When the hexagonal YCuSi (11-20) surface (space group #194) (6.1 Å thin film) is calculated with r²SCAN+D3(BJ)-ATM, the work function is 4.14 eV.
When the (100) surface of CoPt2Ni (space group I4/mmm) (5.7 Å film) is calculated with r²SCAN+rVV10, the work function is 5.18 eV.
We ran r²SCAN+SOC on the tetragonal Ca4AlSn3 (101) surface (space group #140) (13.3 Å thin film) and found that its work function is 3.15 eV.
We ran HSE on the (10-10) surface of In2GaAs2Sb (space group P-3m1) (6.8 Å film) and found that its work function is 4.20 eV.
When a (101)-oriented film of Mn3N2 (~11 Å thick, outermost Mn replaced by Fe) is calculated with HSE03 (remark: doubtful: this k-mesh is coarse for a metal), the work function is 4.26 eV.
We ran HISS on the tetragonal TaCo3 (100) surface (space group #139) (5.4 Å thin film) (remark: doubtful: the cells may be in different spin or electronic states, so their differences needn't come from the stated change) and found that its work function is 4.09 eV.
We ran HSEsol on the rhombohedral IrPt2Sn4 (11-20) surface (space group #166) (10.6 Å thin film) and found that its work function is 4.75 eV.
When the hexagonal ScZrSnC (11-20) surface (space group #186) (6.7 Å thin film) is calculated with GGA-PBEsol, the work function is 3.09 eV.
We ran HSE on the (110) surface of MgRuCoGe (space group F-43m) (10.4 Å film) and found that its work function is 4.14 eV.
When the tetragonal RhNi4 (101) surface (space group #87) (9.0 Å thin film) is calculated with optB88-vdW, the work function is 4.51 eV.
When the tetragonal Ca5Pd4Ag (110) surface (space group #123) (9.9 Å thin film) is calculated with optB88-vdW, the work function is 3.04 eV.
We ran optB88-vdW on a Sb dopant on a Bi site (11-fold site) in a sheet of CuBi (1 out of 16) and found that its work function is 3.91 eV.
We ran HSEsol+SOC on the cubic NbW2Mo (110) surface (space group #225) (6.7 Å thin film) and found that its work function is 4.87 eV.
We ran LDA+SOC on a (0001) film of Fe (about 8 Å thick, with Ni for the outermost Fe) and found that its work function is 5.23 eV.
We ran HSE on a (001)-oriented film of Pt3AgCu8 (roughly 13 Å in thickness, a {111} face of the cubic parent, outermost copper substituted with iridium) (remark: doubtful: the cells may differ in a second way, such as a distortion that only some of them made, so their differences needn't come from the stated change) and found that its work function is 5.59 eV.
We ran r²SCAN on the monoclinic SrIrCuO5 (010) surface (space group #15) (9.4 Å thin film) and found that its work function is 5.06 eV.
When a (100) film of AuIn8Bi2 (about 8 Å thick (on the ordered crystal's own axes)) is calculated with v2-sregTM, the work function is 3.76 eV.
We ran DFT-LDA on the cubic TiMnIrSn (110) surface (space group #216) (4.4 Å thin film) (remark: doubtful) and found that its work function is 4.31 eV.
We ran HSE on the orthorhombic MnPt2Zn8 (010) surface (space group #71) (10.5 Å thin film) (remark: not the ground state) and found that its work function is 4.30 eV.
When the (100) surface of PdAu4Ag4 (space group I4/mmm) (8.6 Å film) is calculated with HSE, the work function is 4.50 eV.
We ran r²SCAN on the tetragonal BaRh2GeP (100) surface (space group #107) (6.0 Å thin film) and found that its work function is 3.38 eV.
We ran r²SCAN+SOC on the tetragonal CaZnGa3 (100) surface (space group #107) (8.3 Å thin film) and found that its work function is 4.02 eV.
We ran GGA-PBEsol on the monoclinic AgMnO2 (010) surface (space group #12) (8.6 Å thin film) (remark: not the ground state) and found that its work function is 3.94 eV.
When a neutral Ti vacancy (next to 4 S and 2 Se) in a sheet of Hf3Ti2S4Se6 (30-atom cell) is calculated with GGA-PBEsol (remark: doubtful: the cell, or its vacuum, may be too small for this result), the work function is 6.00 eV.
When the monoclinic Sc3AsTe2 (010) surface (space group #15) (12.0 Å thin film) is calculated with r²SCAN-L, the work function is 3.38 eV.
When the tetragonal Co2ZnAl3 (101) surface (space group #123) (8.2 Å thin film) is calculated with r²SCAN (remark: doubtful), the work function is 4.16 eV.
When the tetragonal Ti4IrRh (101) surface (space group #123) (11.6 Å thin film) is calculated with GGA-PBEsol, the work function is 3.37 eV.
We ran GGA-PBEsol on a (110)-oriented film of RuB2 (~7 Å thick, outermost B replaced by Al) and found that its work function is 3.82 eV.
We ran rVV10 on a freestanding sheet of monoclinic Zr4Se3Te5 (space group #6) (1 layer thick) and found that its work function is 4.97 eV.
When a (10-10)-oriented film of RhIn2 (~13 Å thick, outermost In replaced by Mg) is calculated with GGA-PBEsol, the work function is 3.73 eV.
We ran r²SCAN on the triclinic PdAg2GaF6 (110) surface (space group #2) (9.7 Å thin film) (remark: doubtful: the cells may differ in a second way, such as a distortion that only some of them made, so their differences needn't come from the stated change) and found that its work function is 6.07 eV.
We ran HSE on the orthorhombic Sr3Al2SnGe (100) surface (space group #44) (10.8 Å thin film) and found that its work function is 3.54 eV.